Relaxed structures from a DFT study of these cases:
- tricarbonyl(trimethylenemethane)ruthenium adsorbed on a full inhibitor layer of 3-hexyne (bound by hexyne + H* → C6H11*; 2.7 per nm²) on amorphous WO3 with 4.1 OH per nm² (a model of tungsten's native oxide)
- the reaction Ru(tmm)(CO)3 → Ru(tmm)(CO)2* + CO (Ru(tmm)(CO)3 = tricarbonyl(trimethylenemethane)ruthenium) at a full inhibitor layer of 3-hexyne (bound by hexyne + H* → C6H11*; 2.7 per nm²) on amorphous WO3 with 4.1 OH per nm² (a model of tungsten's native oxide)
- tricarbonyl(trimethylenemethane)ruthenium adsorbed on a full inhibitor layer of 3-hexyne (bound by hexyne + H* → C6H11*; 2.7 per nm²), less one molecule per cell, on amorphous WO3 with 4.1 OH per nm² (a model of tungsten's native oxide)
- the reaction O-H* + Ru(tmm)(CO)3 → O-Ru(CO)3(tmm·H)* (Ru(tmm)(CO)3 = tricarbonyl(trimethylenemethane)ruthenium) at a full inhibitor layer of 3-hexyne (bound by hexyne + H* → C6H11*; 2.7 per nm²), less one molecule per cell, on amorphous WO3 with 4.1 OH per nm² (a model of tungsten's native oxide)
- the reaction Ru(tmm)(CO)3 → Ru(tmm)(CO)2* + CO (Ru(tmm)(CO)3 = tricarbonyl(trimethylenemethane)ruthenium) at a full inhibitor layer of 3-hexyne (bound by hexyne + H* → C6H11*; 2.7 per nm²), less one molecule per cell, on amorphous WO3 with 4.1 OH per nm² (a model of tungsten's native oxide)

They can include metastable forms and reference structures, such as a clean host or a free molecule. Learned potentials proposed many of the starting structures, and made any amorphous part.

A slab (C25H42O78RuW24), relaxed in r2SCAN+rVV10 with the first 41 atoms held:
170
Lattice="13 0 0 -6.5 11.2583 0 0 0 32.5" pbc="T T F"
O 9.265 6.312 6
O 4.03 7.802 6.834
O 5.083 1.396 6.901
O 6.802 7.093 6.996
W 8.525 6.497 7.505
O 9.619 2.319 7.848
W 5.19 7.299 7.954
O -4.59 11.031 8.09
O 8.461 4.839 8.161
O -3.351 7.589 8.39
W 5.209 1.922 8.495
O -0.436 8.037 8.541
O 4.078 3.421 8.591
O 6.772 2.964 8.651
O 0 2.267 8.779
O 4.562 5.848 8.786
O 1.914 5.646 9.039
W 8.707 3.062 9.056
O 5.324 8.605 9.173
O 6.236 0.538 9.312
O -2.498 9.727 9.434
O 3.776 1.086 9.534
O 7.17 6.813 9.628
W -1.751 8.041 9.59
W 3.143 4.679 9.686
W -3.952 10.958 9.659
O -5.116 9.355 10.006
O -2.032 6.262 10.066
O 8.383 1.628 10.191
O 9.856 3.882 10.182
O 2.038 3.284 10.321
W 0.402 2.379 10.408
O 1.269 0.734 10.642
W 6.707 8.163 10.662
O -0.513 4.042 10.75
W 7.045 0.512 11.014
O 11.819 1.503 11.228
O 2.555 7.682 11.188
O 1.342 10.29 11.179
O 3.686 5.254 11.291
O -0.996 8.367 11.286
O 5.698 9.834 11.342
W -1.938 4.94 11.45
O 5.271 7.301 11.635
O 5.369 0.197 11.729
O -3.498 10.398 11.775
O 9.236 5.748 11.978
O 7.752 7.906 12.192
W 5.127 11.242 12.233
O -1.014 6.105 12.441
W 3.571 7.026 12.373
O 7.275 1.642 12.527
O 3.225 1.694 12.62
O 3.475 10.987 12.732
O 10.597 3.757 12.805
W 3.887 0.16 12.931
O 0.617 2.814 12.887
W -0.714 8.18 13.173
W 8.752 6.796 13.341
O 2.327 6.013 13.445
O -2.715 7.711 13.406
O 1 8.684 13.365
O 3.58 8.452 13.581
O 12.597 0.009 13.701
O -1.366 9.72 13.667
O 4.615 5.822 14.016
O 7.221 5.918 13.995
O 5.314 0.962 14.19
W 6.86 1.841 14.365
O 6.147 3.498 14.37
O 1.434 11.234 14.428
O 8.651 2.814 14.488
W 2.432 9.759 14.465
O -3.68 10.91 14.524
W 0.734 3.245 14.562
O 9.66 5.467 14.556
O 2.615 3.471 14.687
W 10.176 3.712 14.724
O -0.897 4.075 14.808
O -0.57 7.165 14.813
O 10.926 1.805 14.88
O 8.217 8.174 14.881
W 3.145 5.279 15.048
H -1.348 6.61 14.978
H 0.52 5.806 15.339
W 6.21 5.222 15.421
O 3.995 10.452 15.352
O 0.435 1.777 15.543
O 1.142 5.057 15.48
W -4.593 9.783 15.614
W 11.801 0.476 15.73
O 1.843 8.949 15.863
O 4.498 4.576 16.126
O 6.788 10.454 16.109
O 6.982 1.605 16.206
O 2.948 6.68 16.219
H 2.329 7.455 16.187
O 5.949 6.837 16.319
H 4.301 1.728 16.358
O 7.384 4.595 16.481
H -1.223 10.725 16.468
O 10.213 3.857 16.585
H -2.623 6.401 16.599
O -3.673 9.566 17.035
C 6.856 0.676 17.197
C 5.465 0.141 17.313
C 4.406 1.246 17.33
H -0.184 7.857 17.333
H 4.278 8.37 17.323
O 11.47 0.812 17.37
C -2.221 5.943 17.497
H 8.145 6.798 17.503
C 6.13 7.456 17.522
H 3.438 0.827 17.609
H 8.871 0.875 17.632
C -2.249 4.606 17.591
C 7.948 0.368 17.905
O 1.702 3.362 17.912
C 5.151 8.261 17.958
H 4.662 2.022 18.054
H 0.407 6.428 18.187
C 7.412 7.145 18.236
H -1.108 10.788 18.213
C -0.25 7.298 18.269
H -1.244 2.926 18.357
C -1.693 6.862 18.552
H -2.333 7.75 18.59
H 7.808 8.073 18.658
H 2.117 9.772 18.653
H -5.399 11.024 18.707
C -1.799 3.78 18.751
C 1.752 2.794 18.905
H 6.906 5.151 18.947
H 9.296 2.761 18.964
C 1.532 10.631 19.008
H 0.126 7.935 19.072
H 4.816 9.962 19.173
C 7.271 6.099 19.343
C 5.119 8.916 19.293
H 0.542 10.242 19.252
H -1.108 4.361 19.364
H -1.748 6.389 19.535
C 10.022 3.285 19.588
H 12.244 1.033 19.662
H 6.113 8.928 19.745
C -4.917 11.028 19.679
H 8.243 5.92 19.805
H 3.129 8.195 19.822
H -4.045 10.393 19.777
H 9.709 0.277 20.049
H 9.509 4.12 20.066
H 6.584 6.44 20.118
C 4.137 8.215 20.242
C 2.19 11.204 20.263
H 10.358 2.6 20.366
H 4.437 7.181 20.415
Ru 1.847 1.823 20.549
H 8.129 0.805 20.634
C -0.25 1.017 20.619
C 3.754 1.78 20.678
C 0.786 0.055 20.831
O 4.89 1.694 20.789
H 2.237 10.455 21.055
H 4.095 8.73 21.203
H 12.183 1.363 21.475
C 1.555 3.329 21.69
C 1.507 0.195 22.057
H -4.124 10.83 22.227
O 1.349 4.219 22.38
H 0.974 0.523 22.941

A slab (C25H42O78RuW24), relaxed in r2SCAN+rVV10 with the first 41 atoms held:
170
Lattice="13 0 0 -6.5 11.2583 0 0 0 32.5" pbc="T T F"
O 9.265 6.312 6
O 4.03 7.802 6.834
O 5.083 1.396 6.901
O 6.802 7.093 6.996
W 8.525 6.497 7.505
O 9.619 2.319 7.848
W 5.19 7.299 7.954
O -4.59 11.031 8.09
O 8.461 4.839 8.161
O -3.351 7.589 8.39
W 5.209 1.922 8.495
O -0.436 8.037 8.541
O 4.078 3.421 8.591
O 6.772 2.964 8.651
O 0 2.267 8.779
O 4.562 5.848 8.786
O 1.914 5.646 9.039
W 8.707 3.062 9.056
O 5.324 8.605 9.173
O 6.236 0.538 9.312
O -2.498 9.727 9.434
O 3.776 1.086 9.534
O 7.17 6.813 9.628
W -1.751 8.041 9.59
W 3.143 4.679 9.686
W -3.952 10.958 9.659
O -5.116 9.355 10.006
O -2.032 6.262 10.066
O 8.383 1.628 10.191
O 9.856 3.882 10.182
O 2.038 3.284 10.321
W 0.402 2.379 10.408
O 1.269 0.734 10.642
W 6.707 8.163 10.662
O -0.513 4.042 10.75
W 7.045 0.512 11.014
O 11.819 1.503 11.228
O 2.555 7.682 11.188
O 1.342 10.29 11.179
O 3.686 5.254 11.291
O -0.996 8.367 11.286
O 5.687 9.829 11.324
W -1.94 4.94 11.449
O 5.269 7.295 11.63
O 5.372 0.196 11.731
O -3.498 10.401 11.774
O 9.228 5.741 11.992
O 7.738 7.891 12.199
W 5.121 11.236 12.219
O -1.018 6.105 12.44
W 3.573 7.024 12.367
O 7.278 1.638 12.534
O 3.234 1.7 12.609
O 3.47 10.979 12.724
O 10.592 3.755 12.8
W 3.886 0.165 12.929
O 0.643 2.832 12.862
W -0.716 8.18 13.174
W 8.748 6.79 13.356
O -2.723 7.711 13.402
O 1 8.682 13.357
O 2.348 6.011 13.457
O 3.589 8.45 13.573
O -1.367 9.719 13.669
O 6.105 11.248 13.675
O 4.644 5.827 14.054
O 7.243 5.905 14.06
O 5.31 0.96 14.198
W 6.862 1.826 14.374
O 6.149 3.483 14.386
O 1.431 11.224 14.417
O 8.653 2.823 14.508
W 0.752 3.26 14.54
W 2.439 9.756 14.453
O -3.687 10.923 14.515
O 9.684 5.469 14.571
O 2.637 3.487 14.675
W 10.189 3.708 14.719
O 10.938 1.808 14.81
O -0.875 4.092 14.773
O -0.574 7.162 14.808
H -1.331 6.57 14.941
O 8.219 8.189 14.883
W 3.169 5.287 15.059
O 3.995 10.456 15.335
H 0.544 5.808 15.383
O 0.433 1.784 15.492
O 1.168 5.059 15.507
W 6.227 5.18 15.477
W -4.602 9.803 15.609
W 11.801 0.49 15.695
O 1.857 8.934 15.849
O 6.78 10.487 16.085
O 6.998 1.559 16.214
O 4.504 4.565 16.167
O 2.994 6.695 16.232
H 2.394 7.489 16.198
H -1.217 10.792 16.341
O 6.056 6.772 16.44
O 7.395 4.487 16.502
O 10.291 3.824 16.582
H -2.444 6.357 16.624
H 4.454 1.85 16.875
O -3.678 9.613 17.031
C 6.923 0.581 17.167
C 5.549 0.009 17.293
O 11.444 0.845 17.322
H 8.422 6.532 17.263
H 0.149 7.661 17.358
C -2.016 5.87 17.494
C 6.536 7.458 17.517
H 4.841 8.66 17.488
H 8.939 0.824 17.58
C 4.51 1.076 17.643
C -2.085 4.533 17.569
H 3.524 0.624 17.744
O 1.749 3.096 17.721
C 8.037 0.275 17.842
C 5.793 8.476 17.982
H -0.951 10.476 18.042
C 7.861 7.017 18.062
H -0.994 2.865 18.237
H 0.641 6.179 18.19
C 0.043 7.089 18.282
H 8.425 7.908 18.339
H 3.658 6.091 18.404
H 4.758 1.559 18.591
H 5.055 4.075 18.635
C -1.428 6.751 18.551
H -2.008 7.679 18.589
H 2.356 9.723 18.567
C 2.11 3.492 18.734
C -1.568 3.682 18.679
H 6.038 10.403 18.793
H 9.585 2.578 18.949
C 1.662 10.504 18.911
H 7.344 5.121 19
H 0.457 7.683 19.1
C 6.17 9.365 19.116
H 0.707 10.006 19.079
H -0.877 4.274 19.281
C 7.786 6.08 19.266
H 7.225 9.241 19.367
C 3.565 6.109 19.483
H -1.52 6.282 19.534
C 10.324 3.103 19.556
H 8.793 5.896 19.643
C 4.938 4.144 19.71
H 3.097 6.99 19.905
H 9.675 0.264 20.088
H 9.809 3.89 20.108
H 7.195 6.521 20.072
H 4.254 9.231 20.133
C 2.181 11.094 20.223
H 10.738 2.395 20.275
H 5.567 3.491 20.303
C 4.504 5.383 20.277
Ru 2.801 4.193 20.364
C 5.315 9.135 20.367
H 8.02 0.629 20.578
H 5.477 8.136 20.774
H 2.244 10.329 21
C 1.178 4.912 21.076
H 5.558 9.868 21.138
C 2.817 2.548 21.345
O 0.224 5.389 21.497
C 4.216 5.34 21.677
O 2.862 1.565 21.928
H 3.771 6.211 22.144
H 4.824 4.714 22.318

A slab (C25H42O78RuW24), relaxed in r2SCAN+rVV10 with the first 41 atoms held:
170
Lattice="13 0 0 -6.5 11.2583 0 0 0 32.5" pbc="T T F"
O 9.265 6.312 6
O 4.03 7.802 6.834
O 5.083 1.396 6.901
O 6.802 7.093 6.996
W 8.525 6.497 7.505
O 9.619 2.319 7.848
W 5.19 7.299 7.954
O -4.59 11.031 8.09
O 8.461 4.839 8.161
O -3.351 7.589 8.39
W 5.209 1.922 8.495
O -0.436 8.037 8.541
O 4.078 3.421 8.591
O 6.772 2.964 8.651
O 0 2.267 8.779
O 4.562 5.848 8.786
O 1.914 5.646 9.039
W 8.707 3.062 9.056
O 5.324 8.605 9.173
O 6.236 0.538 9.312
O -2.498 9.727 9.434
O 3.776 1.086 9.534
O 7.17 6.813 9.628
W -1.751 8.041 9.59
W 3.143 4.679 9.686
W -3.952 10.958 9.659
O -5.116 9.355 10.006
O -2.032 6.262 10.066
O 8.383 1.628 10.191
O 9.856 3.882 10.182
O 2.038 3.284 10.321
W 0.402 2.379 10.408
O 1.269 0.734 10.642
W 6.707 8.163 10.662
O -0.513 4.042 10.75
W 7.045 0.512 11.014
O 11.819 1.503 11.228
O 2.555 7.682 11.188
O 1.342 10.29 11.179
O 3.686 5.254 11.291
O -0.996 8.367 11.286
O 5.684 9.831 11.319
W -1.938 4.941 11.447
O 5.265 7.3 11.633
O 5.374 0.192 11.729
O -3.497 10.398 11.77
O 9.228 5.738 11.989
O 7.738 7.889 12.198
W 5.12 11.235 12.218
O -1.017 6.104 12.44
W 3.57 7.026 12.371
O 7.277 1.639 12.537
O 3.237 1.701 12.592
O 3.469 10.981 12.728
O 0.649 2.824 12.845
O 10.592 3.75 12.797
W 3.884 0.167 12.924
W -0.714 8.184 13.176
W 8.752 6.789 13.353
O -2.721 7.711 13.391
O 1 8.694 13.364
O 2.342 6.017 13.466
O 3.582 8.453 13.578
O -1.371 9.72 13.67
O 6.109 11.239 13.672
O 4.644 5.829 14.051
O 7.243 5.91 14.058
O 5.299 0.959 14.197
W 6.851 1.825 14.372
O 6.152 3.488 14.386
O 1.434 11.237 14.426
O 8.659 2.823 14.514
W 0.761 3.252 14.523
W 2.438 9.763 14.461
O -3.695 10.93 14.503
O 2.646 3.491 14.64
O 9.689 5.468 14.564
W 10.195 3.705 14.712
O 10.946 1.805 14.816
O -0.861 4.09 14.754
O -0.578 7.17 14.808
H -1.33 6.573 14.948
O 8.232 8.183 14.883
W 3.174 5.283 15.059
O 4 10.457 15.342
O 0.449 1.771 15.466
W 6.231 5.187 15.475
H 0.549 5.764 15.465
O 1.182 5.022 15.552
W -4.588 9.8 15.604
W 11.818 0.482 15.688
O 1.856 8.949 15.86
O 6.789 10.466 16.085
O 6.979 1.579 16.211
O 4.506 4.559 16.163
O 2.993 6.696 16.229
H 2.39 7.484 16.202
O 6.038 6.773 16.44
O 7.406 4.503 16.498
H -0.889 10.602 16.51
O 10.321 3.835 16.576
H -2.522 6.383 16.664
O -3.654 9.611 17.019
C 7.165 0.628 17.172
O 11.503 0.851 17.321
H 4.537 1.476 17.265
H 8.399 6.625 17.277
H 0.096 7.718 17.296
H 9.103 1.281 17.442
C -0.562 11.082 17.441
C -2.017 4.555 17.533
C -2.017 5.895 17.491
C 6.471 7.453 17.541
H 4.723 8.576 17.513
O 1.942 2.79 17.654
C 8.36 0.558 17.763
C 4.814 0.708 17.99
C 5.675 8.423 18.018
H -0.826 2.909 18.076
C 7.809 7.055 18.089
H -0.318 10.284 18.144
H 3.93 0.111 18.211
H 0.675 6.289 18.164
C 0.033 7.172 18.239
H 3.614 5.884 18.424
H 8.33 7.961 18.402
C -1.414 6.773 18.545
C -1.369 3.711 18.579
H 5.139 3.951 18.579
H -2.024 7.679 18.624
H 1.863 9.836 18.559
C 2.259 3.177 18.684
C 2.245 10.829 18.818
H 3.335 10.754 18.822
H 5.134 1.211 18.905
H 5.813 10.337 18.887
H 9.848 2.569 19.043
H 7.358 5.11 18.955
H 0.432 7.813 19.03
H -0.632 4.319 19.104
C 5.989 9.297 19.183
C 7.77 6.071 19.257
C 3.528 5.86 19.503
H -1.456 6.28 19.52
H 7.045 9.219 19.45
C 10.637 3.106 19.569
H 8.784 5.904 19.624
C 5.032 3.984 19.656
H 3.008 6.695 19.957
H 7.167 6.462 20.08
H 7.167 0.004 20.249
H 11.14 2.402 20.234
H 5.713 3.36 20.223
H 10.171 3.883 20.179
H 4.067 9.021 20.168
C 1.757 11.219 20.217
Ru 2.907 3.868 20.334
C 4.523 5.174 20.265
C 5.13 8.984 20.414
H 8.637 0.944 20.502
H 5.346 7.986 20.798
H 2.091 10.497 20.966
C 1.247 4.442 21.093
C 3.05 2.189 21.243
H 5.318 9.709 21.208
O 0.271 4.833 21.551
C 4.257 5.07 21.667
O 3.176 1.187 21.78
H 3.761 5.893 22.166
H 4.915 4.466 22.279

A slab (C18H36O75W24), relaxed in r2SCAN+rVV10 with the first 41 atoms held:
153
Lattice="13 0 0 -6.5 11.2583 0 0 0 30" pbc="T T F"
O 9.265 6.312 6
O 4.03 7.802 6.834
O 5.083 1.396 6.901
O 6.802 7.093 6.995
W 8.525 6.497 7.505
O 9.619 2.319 7.848
W 5.19 7.299 7.954
O -4.59 11.031 8.09
O 8.461 4.839 8.161
O -3.351 7.589 8.39
W 5.209 1.922 8.495
O -0.436 8.037 8.541
O 4.078 3.421 8.591
O 6.772 2.964 8.651
O 0 2.267 8.779
O 4.562 5.848 8.786
O 1.914 5.646 9.039
W 8.707 3.062 9.056
O 5.324 8.605 9.173
O 6.236 0.538 9.312
O -2.498 9.727 9.434
O 3.776 1.086 9.534
O 7.17 6.813 9.628
W -1.751 8.041 9.59
W 3.143 4.679 9.686
W -3.952 10.958 9.659
O -5.116 9.355 10.006
O -2.032 6.262 10.066
O 8.383 1.628 10.191
O 9.856 3.882 10.182
O 2.038 3.284 10.321
W 0.402 2.379 10.408
O 1.269 0.734 10.642
W 6.707 8.163 10.662
O -0.513 4.042 10.75
W 7.045 0.512 11.014
O 11.819 1.503 11.228
O 2.555 7.682 11.188
O 1.342 10.29 11.179
O 3.686 5.254 11.291
O -0.996 8.367 11.286
O 5.688 9.827 11.323
W -1.938 4.939 11.451
O 5.267 7.295 11.629
O 5.371 0.201 11.732
O -3.496 10.401 11.777
O 9.228 5.738 11.997
O 7.737 7.898 12.204
W 5.116 11.236 12.212
O -1.015 6.106 12.44
W 3.572 7.025 12.37
O 7.279 1.649 12.522
O 3.223 1.692 12.629
O 3.465 10.982 12.717
O 10.601 3.762 12.806
W 3.889 0.159 12.937
O 0.631 2.835 12.88
W -0.717 8.179 13.173
W 8.751 6.796 13.353
O -2.722 7.721 13.38
O 1.002 8.679 13.35
O 2.343 6.016 13.471
O 3.589 8.456 13.566
O 12.608 0.012 13.662
O -1.356 9.723 13.67
O 7.244 5.91 14.045
O 4.643 5.846 14.055
O 5.315 0.968 14.194
W 6.862 1.846 14.359
O 6.147 3.5 14.359
W 2.422 9.757 14.438
O 1.424 11.23 14.405
O 8.657 2.835 14.491
O -3.664 10.903 14.534
W 0.747 3.272 14.555
O 9.695 5.483 14.587
O 2.629 3.501 14.686
W 10.189 3.72 14.729
O 10.946 1.817 14.8
O -0.879 4.113 14.794
O -0.593 7.164 14.809
H -1.336 6.548 14.907
O 8.253 8.165 14.912
W 3.171 5.305 15.073
O 3.989 10.458 15.314
O 0.441 1.807 15.531
W 6.229 5.194 15.466
H 0.543 5.795 15.462
O 1.173 5.051 15.565
W -4.599 9.791 15.62
W 11.794 0.484 15.672
O 1.849 8.937 15.837
O 6.772 10.479 16.03
O 7.002 1.589 16.199
O 4.512 4.572 16.154
O 3.002 6.71 16.244
H 2.411 7.509 16.203
O 6.072 6.789 16.427
H -1.295 10.784 16.442
O 7.4 4.489 16.477
H 4.41 1.879 16.643
O 10.267 3.776 16.597
H -2.251 6.283 16.771
C 6.9 0.598 17.133
O -3.742 9.643 17.087
C 5.498 0.113 17.322
O 11.446 0.803 17.308
H 8.374 6.394 17.444
H 4.975 8.821 17.365
H 8.944 0.67 17.457
C 4.498 1.251 17.53
C 6.532 7.45 17.529
C -2.101 4.385 17.637
C -1.897 5.71 17.622
H -0.79 8.255 17.622
C 8.017 0.176 17.733
H 3.513 0.841 17.756
C 5.858 8.539 17.934
C 7.749 6.884 18.192
H -1.025 10.69 18.172
H -1.08 2.681 18.337
H 4.802 1.891 18.362
H -2.348 8.314 18.433
C -1.32 7.97 18.535
H 2.51 9.758 18.54
H 8.336 7.712 18.591
H 0.776 9.616 18.551
H 9.418 2.373 18.73
C -1.71 3.471 18.749
C -1.253 6.467 18.745
C 1.589 10.319 18.722
H 6.767 10.29 18.697
H -0.206 6.157 18.847
H 6.854 5.04 18.926
C 6.251 9.401 19.086
C 7.412 5.894 19.309
H 4.406 10.504 19.317
H -0.867 8.498 19.376
C 10.091 2.836 19.451
H -1.103 4.031 19.46
H -1.732 6.205 19.696
H 6.972 8.884 19.722
H 8.33 5.517 19.763
C 5.058 9.869 19.916
H 9.521 3.581 20.01
H 10.426 2.066 20.147
H 6.816 6.375 20.087
C 1.561 10.797 20.176
H 4.472 9.023 20.284
H 7.125 0.059 20.389
H 8.878 0.233 20.379
H 5.392 10.452 20.776
H 1.653 9.955 20.866

A slab (C25H42O78RuW24), relaxed in r2SCAN+rVV10 with the first 41 atoms held:
170
Lattice="13 0 0 -6.5 11.2583 0 0 0 32.5" pbc="T T F"
O 9.265 6.312 6
O 4.03 7.802 6.834
O 5.083 1.396 6.901
O 6.802 7.093 6.996
W 8.525 6.497 7.505
O 9.619 2.319 7.848
W 5.19 7.299 7.954
O -4.59 11.031 8.09
O 8.461 4.839 8.161
O -3.351 7.589 8.39
W 5.209 1.922 8.495
O -0.436 8.037 8.541
O 4.078 3.421 8.591
O 6.772 2.964 8.651
O 0 2.267 8.779
O 4.562 5.848 8.786
O 1.914 5.646 9.039
W 8.707 3.062 9.056
O 5.324 8.605 9.173
O 6.236 0.538 9.312
O -2.498 9.727 9.434
O 3.776 1.086 9.534
O 7.17 6.813 9.628
W -1.751 8.041 9.59
W 3.143 4.679 9.686
W -3.952 10.958 9.659
O -5.116 9.355 10.006
O -2.032 6.262 10.066
O 8.383 1.628 10.191
O 9.856 3.882 10.182
O 2.038 3.284 10.321
W 0.402 2.379 10.408
O 1.269 0.734 10.642
W 6.707 8.163 10.662
O -0.513 4.042 10.75
W 7.045 0.512 11.014
O 11.819 1.503 11.228
O 2.555 7.682 11.188
O 1.342 10.29 11.179
O 3.686 5.254 11.291
O -0.996 8.367 11.286
O 5.678 9.822 11.327
W -1.939 4.938 11.456
O 5.279 7.282 11.64
O 5.367 0.214 11.727
O -3.495 10.413 11.765
O 9.234 5.725 12.004
O 7.753 7.886 12.189
W 5.126 11.239 12.219
O -1.016 6.108 12.44
W 3.573 7.04 12.377
O 7.297 1.626 12.529
O 3.216 1.712 12.628
O 3.468 11.036 12.704
O 10.608 3.766 12.823
W 3.882 0.177 12.925
O 0.687 2.917 12.909
W -0.729 8.191 13.169
O 0.984 8.692 13.309
W 8.738 6.783 13.353
O -2.729 7.703 13.414
O 2.397 6.085 13.549
O 3.617 8.518 13.509
O -1.38 9.73 13.669
O 6.115 11.25 13.679
O 7.25 5.884 14.042
O 5.307 0.983 14.177
O 6.209 3.501 14.297
O 4.659 6.017 14.262
W 6.874 1.824 14.36
W 2.428 9.749 14.425
O 1.421 11.234 14.446
O 8.677 2.801 14.525
O -3.703 10.912 14.494
W 0.774 3.329 14.588
O 9.689 5.467 14.615
W 10.198 3.711 14.745
O 10.967 1.815 14.776
O 2.657 3.555 14.848
O -0.879 4.117 14.831
O -0.587 7.165 14.806
O 8.176 8.189 14.843
H -1.343 6.562 14.892
W 3.186 5.372 15.208
H 0.549 5.939 15.295
O 3.99 10.456 15.333
O 0.444 1.838 15.515
W 6.264 5.137 15.49
O 1.146 5.176 15.498
W -4.61 9.788 15.585
W 11.796 0.492 15.669
O 1.835 8.847 15.734
O 4.633 4.438 16.141
O 6.807 10.538 16.087
O 6.918 1.593 16.212
H -1.35 10.896 16.31
O 7.421 4.392 16.494
O 6.243 6.751 16.511
H 4.269 2.021 16.61
O 10.27 3.729 16.626
O 3.096 6.372 16.685
H -2.093 6.198 16.764
O -3.63 9.583 16.968
C 5.275 0.191 17.247
H 3.19 0.78 17.255
C 6.653 0.769 17.259
O 11.419 0.838 17.298
H 8.641 6.084 17.28
H 3.749 8.539 17.29
C 4.17 1.243 17.368
C 6.938 7.334 17.526
H 5.668 8.983 17.58
C -2.171 4.334 17.705
C -1.89 5.644 17.674
H -0.795 8.186 17.731
H 2.317 9.405 17.812
H 8.572 1.05 17.969
O 0.978 3.49 17.975
C 6.528 8.512 18.027
C 8.155 6.659 18.063
H -1.312 10.719 18.052
C 7.616 0.58 18.169
C 1.655 4.386 18.163
C 3.251 8.976 18.154
H -4.158 7.456 18.343
H 4.201 1.714 18.351
H -2.414 8.299 18.373
H -1.375 2.574 18.497
H 3.885 9.773 18.548
C 4.477 4.542 18.645
C -1.416 7.931 18.596
Ru 2.924 5.707 18.743
H 0.938 7.868 18.778
H 8.982 2.822 18.854
C -1.933 3.43 18.873
O 5.353 3.857 18.884
C -1.412 6.431 18.856
H -4.85 9.614 18.865
H 7.524 4.792 18.971
H 6.083 11.068 19.048
H -0.401 6.105 19.13
C 3.012 7.965 19.225
C 7.187 9.202 19.19
C 7.894 5.766 19.277
H 0.372 10.195 19.329
C 1.701 7.477 19.432
H -1.049 8.48 19.466
C 0.941 11.118 19.47
C 9.799 2.925 19.567
H -1.289 3.946 19.586
H 5.095 7.586 19.552
H -2.033 6.21 19.731
H 8.816 5.615 19.837
C 6.35 10.322 19.798
H 1.922 10.82 19.848
C 4.092 7.337 19.87
H 9.977 1.948 20.021
H 7.165 6.215 19.956
H 7.438 8.472 19.967
H 5.73 0.982 20.196
H 5.422 9.941 20.234
H 9.467 3.607 20.349
H 1.36 7.195 20.423
C 6.739 0.724 20.523
C 2.651 5.07 20.453
H -6.096 10.823 20.594
H 7.282 1.658 20.681
H 3.996 6.991 20.893
H 6.668 0.201 21.48
O 2.461 4.661 21.505
